With r2SCAN, we obtain for ZnAlBO4 in Pnma a crystallographic density Dx of 4.52 g/cm^3, a decomposition energy ΔEd (compound minus competing phases) of 42 meV atom⁻¹ and an energy of cohesion of 5.82 eV/atom.
Calculations on trigonal SiAs₄Te₇ in P3̄m1 with r2SCAN+rVV10 yield a crystallographic density Dx of 6.15 g/cm^3, a decomposition energy ΔEd (compound minus competing phases) of 71 meV atom⁻¹ and an energy of cohesion of 2.82 eV/atom.
With r2SCAN, we obtain for orthorhombic NbBBi in Cmcm a crystallographic density Dx of 9.40 g/cm^3, a decomposition energy ΔEd (compound minus competing phases) of 251 meV atom⁻¹, an energy of cohesion of 5.28 eV/atom and a Fermi-level density of states of 0.54 per eV per atom.
Calculations on rhombohedral Na₄Sn₂Si₃O₁₂ in R3̄c with r2SCAN yield a crystallographic density Dx of 3.88 g/cm^3, a decomposition energy ΔEd (compound minus competing phases) of 5 meV atom⁻¹ and an energy of cohesion of 5.25 eV/atom.